compound  symmetry  system  method  result
Au1 Pd1 Sc2  No. 225  -  r²SCAN  shear modulus G 34 GPa; Young's modulus E 93 GPa
Ca1 Ga1 N1  No. 129  -  r2SCAN+rVV10  formation energy from the elements -0.91 eV per atom
(01-3) Hf1 La2 Pb6 Sn2 Te13 surface  No. 2  -  r2SCAN+rVV10  surface energy σ 0.38 J m-2
ZrTe3 (zirconium tritelluride)  No. 11  -  r2SCAN+rVV10  bulk elastic modulus 34 GPa
Al1 C23 N1 Si23  No. 8  -  r²SCAN  crystal density 3.23 g/cm3; cohesive energy (E_coh) 6.39 eV per atom
Mg2Pd2In  P4/mbm  -  r²SCAN  volume 17.9 Å3/atom
perovskite YGaO3  No. 62  H_i  the study of a defect in HSE06 (on r2SCAN+rVV10's structures)  H_i donor depth below the CBM, calculated with the HSE06 hybrid functional 1.11 eV; defect acceptor charge transition level (CTL) relative to E_V from the HSE06 hybrid functional 4.81 eV; HSE06 ionization energy of the deepest defect level, measured from the nearer band edge 1.11 eV
Ca2 Ge3 Y3  No. 193  -  GGA-PBEsol  formation energy from the elements -0.77 eV per atom
Li3 Mg29 Y4  No. 156  -  r²SCAN  net magnetic moment μ 0.00 μ_B/atom
Mg2 Mn3 O8  No. 166  -  r2SCAN+U  calculated minimum direct band gap 1.44 eV
As1 Ca2 N3  No. 36  -  r²SCAN  formation energy from the elements -0.78 eV per atom
YGe2VTe6  Fdd2  -  r²SCAN  volume 32.9 Å3/atom